DFT results

Q: What does DFT (r2SCAN) give for Zr2ZnAl2 in C2/m?
A: The E_f is -0.48 eV atom⁻¹.

Q: What does r²SCAN+rVV10 give for hexagonal Bi2Ca6Rh in P-62m?
A: The E_f is -0.70 eV atom⁻¹.

Task: estimate the DFT (r2SCAN) result for Sc3Co5B2 in P4/mbm.
Answer: E_f -0.41 eV atom⁻¹

Q: What does DFT (r2SCAN) give for monoclinic BiFeSe in P21/c?
A: The E_f is -0.06 eV atom⁻¹.

Task: estimate the r²SCAN+rVV10 result for orthorhombic BrLa3Te4 in Pnma.
Answer: E_f -1.97 eV atom⁻¹

Q: What does DFT (r2SCAN) give for cubic CCo6Ti2 in Fm-3m?
A: The E_f is -0.21 eV atom⁻¹.

Q: What does DFT (r2SCAN) give for tetragonal AsLaNiRhSn in P4/nmm?
A: The E_f is -0.85 eV atom⁻¹.

Q: What does r²SCAN+rVV10 give for Cd2PbSb2 in P-3m1?
A: The E_f is -0.09 eV atom⁻¹.

Task: estimate the r²SCAN+rVV10 result for BaAg2SnSe4 in Ama2.
Answer: E_f -0.85 eV atom⁻¹

Q: What does DFT (r2SCAN) give for tetragonal Ga2MgSr3 in P4/mmm?
A: The E_f is -0.28 eV atom⁻¹.

Q: What does DFT (r2SCAN) give for Cu4TeSe5 in Pmmn?
A: The E_f is -0.07 eV atom⁻¹.

Task: estimate the r²SCAN+rVV10 result for rhombohedral Br6Cu2Hf in R-3.
Answer: E_f -1.00 eV atom⁻¹

Task: estimate the r²SCAN+U result for monoclinic MgO6Pb2Pu in P21/c.
Answer: E_f -2.16 eV atom⁻¹

Task: estimate the DFT (r2SCAN) result for orthorhombic Ag2AlInSr in Imm2.
Answer: E_f -0.29 eV atom⁻¹

Q: What does DFT (r2SCAN) give for tetragonal Ag4As3Ba in P4/mmm?
A: The E_f is -0.33 eV atom⁻¹.

Task: estimate the r²SCAN+rVV10 result for monoclinic C5H8Cl3GaN2 in C2/c.
Answer: E_f -0.39 eV atom⁻¹